Computed values

HSE run on Ta5Nb3 (Im-3m) finished: wavenumber of the lowest-lying optical phonon at the Brillouin zone centre (negative if imaginary) = 98.68 cm⁻¹
GGA-PBEsol run on intermetallic Pd3Cu3Sn2 (Pmmm) finished: wavenumber of the lowest-lying optical phonon at the Brillouin zone centre (negative if imaginary) = 76.37 cm⁻¹
r²SCAN run on intermetallic CrNiAl2 (P4/mmm) finished: wavenumber of the lowest-lying optical phonon at the Brillouin zone centre (negative if imaginary) = 193.3 cm⁻¹
HSE06+D3 run on XeF4 (I4/m), at 4 GPa finished: wavenumber of the lowest-lying optical phonon at the Brillouin zone centre (negative if imaginary) = 174.5 cm⁻¹
GGA-PBEsol run on ZnHg2Se2Te (I-4m2) finished: wavenumber of the lowest-lying optical phonon at the Brillouin zone centre (negative if imaginary) = 18.96 cm⁻¹
MACE-MPA-0 (machine-learned potential) run on Au2AgAsS4 (Pmn2_1) finished: wavenumber of the lowest-lying optical phonon at the Brillouin zone centre (negative if imaginary) = 22.03 cm⁻¹
SevenNet-0 (machine-learned potential) run on intermetallic Pt5Pd3 (R-3m) finished: wavenumber of the lowest-lying optical phonon at the Brillouin zone centre (negative if imaginary) = 51.80 cm⁻¹
DFT-LDA run on intermetallic Fe3Pt4Al (Pmmm) finished: wavenumber of the lowest-lying optical phonon at the Brillouin zone centre (negative if imaginary) = 55.26 cm⁻¹
HSE run on rock-salt YN (Fm-3m), biaxially strained by -1.6% in the (110) plane finished: wavenumber of the lowest-lying optical phonon at the Brillouin zone centre (negative if imaginary) = 208.4 cm⁻¹
r²SCAN run on FeBaSb2O6 (R3) finished: wavenumber of the lowest-lying optical phonon at the Brillouin zone centre (negative if imaginary) = -70.90 cm⁻¹
GGA-PBEsol run on Sc2Rh4CdAl (P4/mmm) finished: wavenumber of the lowest-lying optical phonon at the Brillouin zone centre (negative if imaginary) = 105.8 cm⁻¹
r²SCAN run on 2H-Si finished: wavenumber of the lowest-lying optical phonon at the Brillouin zone centre (negative if imaginary) = 109.5 cm⁻¹
GGA-PBEsol run on TaNbMo2 (Pmmm), -3% biaxial strain in the (010) plane finished: wavenumber of the lowest-lying optical phonon at the Brillouin zone centre (negative if imaginary) = 162.4 cm⁻¹
SevenNet-l3i5 (machine-learned potential) run on Au2ZnO4 (gold zinc oxide) (Fd-3m) finished: wavenumber of the lowest-lying optical phonon at the Brillouin zone centre (negative if imaginary) = -344.6 cm⁻¹
r²SCAN run on 21H-SiC, +3% (0001) biaxial strain, out-of-plane dimension fixed finished: wavenumber of the lowest-lying optical phonon at the Brillouin zone centre (negative if imaginary) = 45.73 cm⁻¹, average electronic part of the relative permittivity = 6.772, polarization-averaged long-wavelength refractive index = 2.602, optical birefringence (extraordinary minus ordinary) = -0.015; vs experiment: unstrained SiC (3C, F-43m): electronic permittivity = 6.38 (298 K); unstrained SiC (phase not stated): refractive index = 2.68; unstrained SiC (α (4H or 6H)): size of the birefringence = 0.043 (single crystal, at 589 nm)
PET-OMat-S (machine-learned potential) run on Ru6AlSi (ruthenium aluminum silicide) (P4/mmm) finished: wavenumber of the lowest-lying optical phonon at the Brillouin zone centre (negative if imaginary) = -54.31 cm⁻¹
MACE-MPA-0 (machine-learned potential) run on YGeSi (Cmcm) finished: wavenumber of the lowest-lying optical phonon at the Brillouin zone centre (negative if imaginary) = 59.71 cm⁻¹
MACE-MPA-0 (machine-learned potential) run on CdCu4S5 (I-4) finished: wavenumber of the lowest-lying optical phonon at the Brillouin zone centre (negative if imaginary) = 68.56 cm⁻¹
DFT-LDA run on NaCrSe2 (P-3m1) finished: wavenumber of the lowest-lying optical phonon at the Brillouin zone centre (negative if imaginary) = 129.5 cm⁻¹
HSE run on Ca2SnTe3 (calcium tin telluride) (P-3m1) finished: wavenumber of the lowest-lying optical phonon at the Brillouin zone centre (negative if imaginary) = 51.74 cm⁻¹
MACE-MPA-0 (machine-learned potential) run on Rh4NiAgZn6 (I4/mmm) finished: wavenumber of the lowest-lying optical phonon at the Brillouin zone centre (negative if imaginary) = 72.82 cm⁻¹
EAM (force field) run on intermetallic Pt4Au2Ag3 (C2/m) finished: wavenumber of the lowest-lying optical phonon at the Brillouin zone centre (negative if imaginary) = 55.57 cm⁻¹
SevenNet-l3i5 (machine-learned potential) run on intermetallic TaNb6 (I4/mmm) finished: wavenumber of the lowest-lying optical phonon at the Brillouin zone centre (negative if imaginary) = 39.55 cm⁻¹
MACE-MPA-0 (machine-learned potential) run on intermetallic Ti6Fe7 (R-3m) finished: wavenumber of the lowest-lying optical phonon at the Brillouin zone centre (negative if imaginary) = 91.77 cm⁻¹